DFT results

monoclinic Hg2 Mg1 S1 Se1 Te1 (Cm, No. 8)
functional: HSE06
remark: doubtful: it includes the strain energy of another functional's geometry
ΔH<sub>mix</sub> relative to MgHg<sub>2</sub>STe<sub>2</sub> (P3m1) and MgHg<sub>2</sub>SSe<sub>2</sub> (P3m1): 3.898 meV atom⁻¹